crystal & symmetry & case & method & CBM depth below vacuum [eV] \\
\hline
lead selenide PbSe & - & freestanding sheet & rev-vdW-DF2 & 3.3 \\
Li$_4$NH(001) surface & I4$_1$/a & 12.3 Å film & PBE0@PBE & 1.0 \\